First-principles data

Formula & Space group & Case & Theory & Result & experimental value \\
\hline
BiNO$_2$F$_6$ & #65 & - & HSE06+D3 & computed band gap E$_g$ 5.26 eV & - \\
2H-niobium(IV) selenide & - & +1% [11$\bar{2}$0] uniaxial strain & HSE06+D3(BJ) & computed band gap E$_g$ 0.00 eV & unstrained NbSe2 (P63/mmc): band gap 0 eV (a metal, no gap) \\
Ba2Ca2Cd2AsPBi2 & Cm & - & PBEsol & volume per atom 30.1 Å3/atom & - \\
AlNb$_2$Mo & #71 & - & PET-OMat-S (machine-learned potential) & heat of formation -0.13 eV/atom & - \\